[DFT (PBEsol)] orthorhombic Tl3ClBr2 (100) surface in Immm, 11.5 Å film: surface energy = 0.2 J/m²